Computed values

Compound, Space group, Case, Method, Result
MgNScY2, P4/mmm, -, HSE06 hybrid DFT, density of states within about 0.2 eV of the Fermi level 0.434 states/eV per atom; shear modulus (Hill average) 60.04 GPa; Young's modulus (Hill average) 145.0 GPa; elastic constant C11 148.4 GPa; elastic constant C12 26.13 GPa; elastic constant C13 61.77 GPa
CoCuRh4Ti6, I4/mmm, -, PET-OMat-S (machine-learned potential), highest zone-centre vibration of the computed cell 256.9 cm⁻¹
AlAs3Ga3N, Pm, -, DFT (PBEsol), lowest optical phonon at the zone centre (negative if imaginary) 47.08 cm⁻¹
AlN2Y, P3m1, "ε_[1-100] = -3%, uniaxial", r2SCAN meta-GGA, "energy relative to the unstrained cell 5.754 meV/atom; uniaxial stress, positive in tension -4.135 GPa"
Pb6S5, C2/m, under biaxial strain of +2% in the (001) plane, DFT (PBEsol), lowest optical phonon at the zone centre (negative if imaginary) 26.07 cm⁻¹
Ge3Si6C, Cm, +3% uniaxial strain along [001], BEEF-vdW, "energy relative to the unstrained cell 9.833 meV/atom; uniaxial stress, positive in tension 5.428 GPa"
chalcopyrite As2BeSi, I-42d, -, rMS-RPBEl, energy of formation -0.25 eV/atom
Ni2Ti, Fd-3m, "ε_[001] = -1.6%, uniaxial", r2SCAN meta-GGA, "density of states within about 0.2 eV of the Fermi level 1.167 states/eV per atom; energy relative to the unstrained cell 2.237 meV/atom; uniaxial stress, positive in tension -3.665 GPa"